Calculated properties

Task: estimate the GGA-PBEsol result for the Mn_Ta defect in tetragonal Ta2Ni9Al (space group P4/mmm) (site fraction 1/8) (remark: doubtful).
Answer: DOS within ~0.4 eV of EF 0.510 states/eV per atom

Q: What does BEEF-vdW give for orthorhombic Cu7PtAu (space group Imm2)?
A: The DOS within ~0.4 eV of EF is 0.301 states/eV per atom.

Task: estimate the r2SCAN+rVV10+SOC result for Pd substituting for As in Cu3AsS4 (space group P-43m) (1 in 4).
Answer: DOS within ~0.4 eV of EF 0.434 states/eV per atom

Q: What does GGA-PBEsol give for hexagonal Ru7Ir3 (space group P-6m2)?
A: The DOS within ~0.4 eV of EF is 0.865 states/eV per atom, the G_VRH is 198.2 GPa, the VRH-averaged elastic modulus E is 502.5 GPa, the elastic stiffness constant C11 is 653.8 GPa, the elastic stiffness constant C12 is 212.2 GPa and the elastic stiffness constant C13 is 199.4 GPa.